First-principles data

formula; space group; case; theory; remark; result
GaInO4Zn; R3m; B incorporated on the In sublattice, ordered model, neutral, B relaxed off the site, like an interstitial beside a vacancy, 1e20 defects/cm³; HSE06 (partly with r2SCAN force constants) + T-matrix and Boltzmann transport; "the same calculation in r2SCAN missed its lab check; the real, disordered material conducts heat much less well"; "lattice thermal conductivity at 300 K (perpendicular to c) 17.7 W/(m K); lattice thermal conductivity at 300 K (along c) 14.5 W/(m K)"
zinc blende CSi; -; Ti incorporated on the C sublattice, charge +2, Ti relaxed off the site, like an interstitial beside a vacancy, no free-carrier scattering, 1e20 defects/cm³; PBEsol (partly with r2SCAN force constants) + T-matrix and Boltzmann transport; "the same calculation in r2SCAN missed its lab check on dopants that give free carriers; the defect's scattering is probably a little low; may not be converged in the phonon mesh; from a small supercell, whose images affect the defect strongly"; lattice thermal conductivity at 300 K (with only the defect's force-constant change) 185 W/(m K)